* YIn₂Pb in #123: r²SCAN volumetric mass density 8.39 g/cm^3, E_hull (compound itself excluded from the hull) 16 meV per atom, cohesive energy 3.40 eV/atom, DOS at the Fermi level 0.43 per eV per atom
* CaAs₂O₆ in #162: r²SCAN volumetric mass density 4.58 g/cm^3, E_hull (compound itself excluded from the hull) -79 meV per atom, cohesive energy 4.67 eV/atom